formula	space group	case	theory	remark	result
a parallel bilayer of WSe2 sliding from AbA BcB to AbA CaC stacking	-	at +1% biaxial strain, sites lettered from the bottom, anions in capitals	HSE06-D3(BJ) on r2SCAN+rVV10 geometries	not checked against measurements	change in the vacuum-to-vacuum electric potential difference, top minus bottom 94.8 mV; switchable vertical polarization in 2D (half the absolute difference in areal dipole density between the two states) 0.420 pC/m
the reaction MoO2Cl2(g) + 5 SiH3CH3(g) → MoSi2(s) + SiCl2(g) + 2 SiO(g) + 15/2 H2(g) + 5 CH3(g)	-	-	CCSD(T) with measured sublimation enthalpies and rev-vdW-DF2's formation energy of the solid	-	ΔH$_{r}$ at 298 K 10.23 eV
polar orthorhombic (Pca21) Hf0.5Zr0.5O2 with Ti on 6.25% of the cation sites	-	(111) film at +1% biaxial strain, one quasi-random Hf15Zr15Ti2O64 cell, single domain, axis 1 the long one and 3 along the polarization as counted from fluorite	r2SCAN	not checked against measurements	piezoelectric charge constant d$_{33}$,f of a clamped film, perpendicular to the film plane -2.53 pm/V
(101) face of alpha-cristobalite SiO$_{2}$ carrying 4.9 hydroxyls per square nanometre as single silanols	-	C atom (in a molecule with no bond to the surface; bonded to 3 H and N; one of 6 alike) of intact adsorbed SiH(NMe2)3, coverage 0.61 per nm²	PBEsol ΔSCF on r2SCAN+rVV10 geometries	its lab check passed, but had no case like this	C 1s core-level binding energy (CLBE, from the surface's pre-adsorption vacuum level, aligned to one measured peak) 290.78 eV
gaseous Fe(allyl)	-	name: (allyl)iron	ωB97M-V//ωB97X-D3(BJ)	a ground state's spin is unsure	electronic spin-state splitting E$_{quartet}$ − E$_{sextet}$ -0.06 eV
Si(100)-2×1 saturated with coadsorbed OH and H (one pair per dimer, all OH on one side of the row)	-	reaction O-H* + InMe3 → O-InMe2* + CH4 (first ligand exchange), 1.18 nm² cell	transition-state theory on rev-vdW-DF2//r2SCAN+rVV10	r2SCAN+rVV10 missed its lab check on barriers	lg(k/s⁻¹) for passage over the barrier from the adsorbed state at 300 °C 9.8; lg(k/s⁻¹) for passage over the barrier from the adsorbed state at 400 °C 10.5
monoclinic HfO$_{2}$($\bar{1}$11) hydroxylated to 2.3 bridged and 2.3 terminal OH groups/nm²	-	Hf atom (in C9H17HfN2O3; bonded to 2 N and 3 C, and to 2 O of the surface) of the adsorbed product of the step O-Hf(C5H5)(NMe2)2* + O3 → O-Hf(NMe2)2(C5H5O3)* (earlier: HfCp(NMe2)3 binds at O-H and loses NMe2 as HNMe2), coverage 0.76 per nm²	PBEsol ΔSCF on r2SCAN+rVV10 geometries	its lab check passed, but had no case like this; the product may have lower forms; less sure for a transition metal in a compound	E$_{B}$(Hf 4f7/2) − E$_{B}$(substrate Hf 4f7/2) -0.52 eV
SnCl$_{4}$ on clean Mo(110)	-	coverage 0.89 per nm², reacted: split into Sn (on Mo) and 4 × Cl (on Mo), 4 Sn-Cl bonds opened	r2SCAN+rVV10	-	nonlocal vdW term of the adsorption energy -0.87 eV
amorphous In-Zn-O with In:Zn = 1:1	-	O atom (bonded to 3 In and 1 Zn at 1.98 to 2.18 Å), defect-free, quenched sample 1	LAK on r2SCAN geometries	such values missed their lab check; a learned potential made the glass	C_Q(¹⁷O) 1.64 MHz
vitreous ZrO$_{2}$	-	reaction Zr-O + H2 → Zr-H + H-O of one molecule with one Zr-O bond, at one 2.12 Å bond picked as typical, with the attacked Zr bonded to 7 O, and the leaving O to 3 Zr at angles of 107° and 108° to the bond	rev-vdW-DF2 on r2SCAN+rVV10 geometries	not checked against measurements; a learned potential made the glass; the search is unsure in glasses with a metal	relative energy ΔE of the reactant complex (free gas + empty glass = 0) 1.30 eV
β-silicon carbide	-	Si-site Gd, in the growth that favours it most, with chemical potentials relative to the elements of -1.19 eV for Gd and -0.59 eV for Si	r2SCAN with HSE06 band edges	not converged with the cell's size; the guest's 4f shell is frozen; not checked against measurements	E$_{f}$(q = 0, E$_{F}$ = E$_{VBM}$) 5.40 eV; E$_{f}$(q = -1, E$_{F}$ = E$_{VBM}$) 6.61 eV; midgap formation energy 5.40 eV
stack of ZrO$_{2}$ (monoclinic, (010) orientation) between TiN(001) electrodes with its oxygen content raised by 5.5 atoms/nm²	-	O atom (bonded to 1 Ti at 1.98 Å and 2 Zr at 2.08 to 2.17 Å; 0.9 Å from the defect's centre; 2.0 Å into the monoclinic ZrO2(010) from the electrode's outer plane) at an O vacancy (2.0 Å into the monoclinic ZrO2(010) from the electrode's outer plane) in a stack	PBEsol ΔSCF on r2SCAN geometries	atoms' shifts narrowly missed their lab check; one small model of the interface; includes a wider rearrangement of the stack; atoms move off their sites; the defect has rebonded away from its first site; the shift's zero is unsure by a few tenths of an eV	ΔBE(O 1s) vs. the defect-free m-ZrO$_{2}$(010) mean at 3–5.5 Å from the metal -0.23 eV; initial-state component of the O 1s CLS vs. the mean line in pristine m-ZrO$_{2}$(010) at 3–5.5 Å from the metal 0.09 eV; final-state contribution to the O 1s core-level shift relative to the average line 3 to 5.5 Å from the metal in defect-free monoclinic ZrO$_{2}$(010) -0.32 eV
P21/c ZrO$_{2}$ with 6.25% of the cations replaced by Sn	-	stress-free, one quasi-random Zr30Sn2O64 cell	LDA	not checked against measurements	one third of the trace of the optical dielectric tensor 5.28
Ir(111)-(2×2) with 0.25 ML of O in fcc sites	-	Br atom (bonded to Ir of the surface; one of 2 alike) of reacted Br2 (split into 2 × Br (on Ir)), coverage 0.98 per nm²	r2SCAN ΔSCF on r2SCAN+rVV10 geometries	not checked against measurements; other products may be lower	Br 3d5/2 binding energy shift relative to Br bonded to Br in gas-phase Br$_{2}$, after adding the work function of the adsorbate-free surface -4.46 eV; initial-state term of ΔE$_{B}$(Br 3d5/2) relative to Br bonded to Br in gaseous Br$_{2}$ (adsorbate-free work function φ added to the surface E$_{B}$) -1.05 eV; final-state term of the Br 3d5/2 CLS (ref. Br bound to Br in gas-phase Br$_{2}$, adsorbate-free surface WF added) -3.41 eV
w-GaN:Lu with Lu at 8.33% of cation sites	-	(0001) film at +3% biaxial strain, one quasi-random Ga44Lu4N48 cell	r2SCAN	not checked against measurements	lattice parameter a 3.325 angstrom; unit-cell parameter c 5.119 angstrom
amorphous indium gallium zinc oxide with an atomic ratio of In:Ga:Zn = 2:3:1	-	O atom (bonded to 3 In; 3.07 Å from the defect) at an O vacancy holding one H (charge -1; as H on metal; the missing O was bonded to 1 In and 2 Ga; nearest metals Ga at 1.6 Å, Ga at 2.2 Å, In at 2.5 Å, Ga at 2.7 Å and Ga at 3.5 Å)	LAK on r2SCAN geometries	such values missed their lab check; a learned potential made the glass; it may ionize in a larger cell; metals trap two of the electrons, and in HSE06 such forms are almost never as stable as charge +1	C_Q(¹⁷O) 2.81 MHz
gaseous MoHCl3	-	name: trichlorohydridomolybdenum	ωB97M-V//ωB97X-D3(BJ)	-	spin multiplicity of the ground state 3
the gas-phase dissociative ionization e⁻ + ZrF4(CO) → ZrF3(CO)⁺ + F + 2 e⁻	-	-	r2SCAN-D4//ωB97X-D3(BJ)	not checked against measurements	thermodynamic energy threshold E$_{thr}$ at 0 K 13.59 eV
rock salt GaN	-	stress-free	PBEsol	-	lattice parameter a 4.220 angstrom
TaP	I41md	free-standing 0.43 nm thick (112) film, 4 atomic layers, unlike faces with the top one Ta-terminated	RPBE on rescaled r2SCAN geometries	-	density of states at the Fermi level 0.0829 states/(eV atom)
isolated neutral K–Fe diatomic system	-	lowest electronic state found, relative to the separate atoms	scalar-relativistic LDA	not checked against measurements	interaction potential at an internuclear distance of 1.1 Å 39.38 eV; interaction potential at an internuclear distance of 1.2 Å 24.42 eV; interaction potential at an internuclear distance of 1.3 Å 14.79 eV; interaction potential at an internuclear distance of 1.4 Å 8.707 eV; interaction potential at an internuclear distance of 1.5 Å 5.001 eV; interaction potential at an internuclear distance of 1.6 Å 2.847 eV
bare (10$\bar{1}$0) face of hexagonal wurtzite ZnO	-	ligand transfer O* + COCl2 → O-COCl* + Cl*, which hands Cl to a top Zn atom (originally bonded to 3 O), 1.34 nm² cell	rev-vdW-DF2//r2SCAN+rVV10	not checked against measurements	ΔE$_{ads}$ before reaction (negative if bound) -0.64 eV; reaction energy ΔE$_{r}$ from the isolated reactants to the product -2.72 eV
fluorinated MgO(111), with 13.1 bridging F per nm², after replacing 2.2 O per nm² by 2 F each	-	0.92 nm² cell	r2SCAN+rVV10	a rebuilt layer, which a real surface needn't reach; from a provisional projection	average F-Mg ICOHP for added F bonded to 4 Mg (at least one of them more than 0.6 Å above the F) -1.03 eV; ICOBI_avg(F–Mg) for introduced F bound to 4 Mg (the highest of them more than 0.6 Å above that F) 0.08
rutile (001) TiO$_{2}$/SiO$_{2}$ SL	-	3 and 3 cation planes in turn, stress-free, space group Amm2	PBEsol	not checked against measurements	frequency of the lowest optical mode at Γ in the 36-atom cell without LO-TO splitting 80 1/cm; frequency of the hardest optical Γ mode in the 36-atom cell with no LO-TO correction 919 1/cm
H$_{2}$* → 2 H* on EtCp-precovered Ru(10$\bar{1}$5) (2.4 EtCp/nm²)	-	1.69 nm² cell	harmonic transition-state theory on optB88-vdW//rev-vdW-DF2	the same calculation in rev-vdW-DF2 missed its lab check on clean surfaces' barriers; it may split as it lands	log10 k$_{fwd}$ (s⁻¹) at 200 °C 12.9; log10 k$_{fwd}$ (s⁻¹) at 300 °C 13.0; log10 k$_{fwd}$ (s⁻¹) at 400 °C 13.0
cubic copper	Fm$\bar{3}$m, no. 225	pair of substitutional Si and P atoms on the Cu sublattice, 108-site supercell, 4.40 Å apart, on lattice sites 4.37 Å apart, sharing 2 host neighbours	r2SCAN	-	shortest P-Cu interatomic distance 2.51 angstrom; off-centre shift of phosphorus relative to its lattice site 0.02 angstrom
OsO$_{3}$ + F channel of gas-phase OsO$_{3}$F dissociation	-	-	ωB97M-V//ωB97X-D3(BJ)	not checked against measurements	bond cleavage energy at 0 K 2.58 eV
amorphous indium gallium zinc oxide with an atomic ratio of In:Ga:Zn = 1:4:1	-	O atom (bonded to 2 Ga and 2 Zn; 2.56 Å from the defect) at an O vacancy holding one H (charge +1; as H on metal; the missing O was bonded to 3 Ga; nearest metals Ga at 1.8 Å, Ga at 2.0 Å, Ga at 2.2 Å, Ga at 3.1 Å and Zn at 3.1 Å)	HSE06 on r2SCAN geometries	such values missed their lab check; a learned potential made the glass	C_Q(¹⁷O) -2.45 MHz
gas-phase electron-impact dissociative ionization e + CoF(CO)$_{2}$ → CoF(CO)⁺ + CO + 2e	-	-	r2SCAN-D4//ωB97X-D3(BJ)	not checked against measurements	thermodynamic energy threshold E$_{thr}$ at 0 K 10.51 eV
nitrogen incorporated in place of oxygen in a low-density amorphous InGaZnO$_{4}$ network (mass density 5.24 g/cm³)	-	-	DD-PBE0	a learned potential made the glass; not checked against measurements, and a related check on crystals missed; a single hole may be bound too weakly	standard deviation among sites of the thermodynamic charge transition level (+1/0) 0.40 eV; standard deviation among sites of the thermodynamic charge transition level (0/-1) 0.37 eV; RMS deviation of E(+1/0) − E$_{V}$ from its site average 0.39 eV; RMS deviation of E(0/-1) − E$_{V}$ from its site average 0.38 eV
elementary step SiHN(C(CH$_{3}$)(NCH$_{3}$))(CH$_{3}$)* → SiN(C(CH$_{3}$)(NCH$_{3}$))(CH$_{3}$)* + H* on the (111) surface of nickel	-	-	r2SCAN+rVV10//rev-vdW-DF2	the same calculation in rev-vdW-DF2 missed its lab check	E$_{a}$ from the adsorbed reactant 0.44 eV
hydrogenated amorphous silicon carbide (SiC:H) with 42% H (modelled as Si40C44H60)	-	reaction Si-H + H2O → Si-OH + H2 of one molecule with one Si-H bond, at one 1.49 Å bond picked for a low transition state, with the attacked Si bonded to H at 1.49, C at 1.85, C at 1.93 and C at 1.97 Å, and the leaving H to 1 Si	transition-state theory on r2SCAN+rVV10	not checked against measurements; the glass is a bond-switching model; may be several orders of magnitude too high; no tunnelling or back reaction	log10 of the first-order rate constant in s⁻¹ at 25 °C for a molecule adjacent to the bond -10.0; log10(r/s⁻¹) for the per-bond rate r at 25 °C and an equilibrium gas pressure of 1 bar -13.5